Simulation summary

Tl2PbTcBr8 (space group P2/m)
functional: r²SCAN+rVV10
Tl 6s orbital occupancy per atom: 1.9
centre of gravity of the occupied Tl 6s states with respect to the top of the valence band: -3.65 eV
Tl 6p orbital occupancy per atom: 0.9
Pb 6s orbital occupancy per atom: 2.0
centre of gravity of the occupied Pb 6s states with respect to the top of the valence band: -6.92 eV
Pb 6p orbital occupancy per atom: 1.4

VMnRuAl (space group F-43m)
functional: r2SCAN meta-GGA
Al 3p orbital occupancy per atom: 2.4
occupied Al 3p band center relative to the Fermi level: -3.72 eV

KZnCrCl6 (space group P-31c)
functional: r²SCAN+U+rVV10
Cl 3p orbital occupancy per atom: 5.6
centre of gravity of the occupied Cl 3p states with respect to the top of the valence band: -1.70 eV

Ca2Pd2Bi3 (space group C2/m)
functional: r²SCAN+rVV10
Pd 4d orbital occupancy per atom: 9.5
occupied Pd 4d band center relative to the Fermi level: -3.00 eV
Bi 6s orbital occupancy per atom: 1.8
occupied Bi 6s band center relative to the Fermi level: -11.04 eV
Bi 6p orbital occupancy per atom: 3.6
occupied Bi 6p band center relative to the Fermi level: -3.07 eV